Computed values

## VLuN2F2 [P-4m2]
DFT (PBE) results
directional harmonic mean hole mass ⟨1/mh*⟩⁻¹: 2.935 m₀